Calculated properties

PET-MAD-S 1.6 (machine-learned potential) predicts that orthorhombic Nb3RuCN2 (Imm2) (remark: without LO-TO splitting) has a maximum zone-center phonon frequency (no LO-TO splitting) of 700 cm^-1.